Calculated properties

compound, symmetry, case, theory, remark, result
W3P, #121, -, r²SCAN, -, calculated density 16.63 g/cc; decomposition energy ΔEd (compound minus competing phases) 104 meV per atom; energy of cohesion 6.93 eV/atom; DOS(EF) 0.57 per eV per atom
GdAs31Te16Se32, Cm, -, r2SCAN+rVV10, -, enthalpy of formation -0.15 eV/atom
Sr5In3, #140, -, r²SCAN, -, enthalpy of formation -0.45 eV/atom
Ba2BiVO6, #36, -, HSE06, -, calculated bandgap 4.03 eV
(0001)-oriented Sc3CrO6 surface, #148, -, r²SCAN, -, surface energy 1.60 J/m^2
WMo35N19, #8, -, r²SCAN, -, DOS(EF) 0.439 per eV per atom
(016)-oriented Ni4Ge3Si surface, #11, non-spin-polarized, r2SCAN+rVV10, -, vacuum work function 4.64 eV
BaPbCdF6, P3m1, -, r2SCAN+U, -, calculated density 6.32 g/cc; decomposition energy ΔEd (compound minus competing phases) 41 meV per atom
Cs3La8Ge7Se9, #8, -, r²SCAN, -, average volume per atom 32.5 Å³/atom
Ba4La2Fe3GaO12F2, #51, -, r2SCAN+U, the magnetic order is undecided, maximum local magnetic moment 3.93 μ_B; magnetisation μ0M 0.00 T; energy advantage of parallel spin alignment over the best alternative arrangement -181 meV per magnetic atom
Mg2Pt4As, #123, -, r²SCAN, -, enthalpy of formation -0.60 eV/atom
CdS, Imm2, -, "a learned potential, on slabs that it relaxed and DFT didn't", -, "area-weighted surface energy of the Wulff shape (MLIP-relaxed slabs, no DFT relaxation) 0.38 J/m^2; fractional contribution of the dominant facet family to the Wulff surface area, using MLFF-relaxed rather than DFT-relaxed slabs 55 %; Wulff shape flatness (MLIP-relaxed slabs, no DFT relaxation) 2.7; elongation of the Wulff construction from slabs optimized with a machine learning interatomic potential but not with DFT 1.03; Wulff shape sphericity (MLIP-relaxed slabs, no DFT relaxation) 0.77"